Calculated properties

CdAlGaSe4 (space group I-4) by PET-OMAD-S+D3(BJ) (machine-learned potential) => formation energy -0.63 eV/atom
PdNiSi2 (space group P21/m) by r2SCAN => formation energy -0.47 eV/atom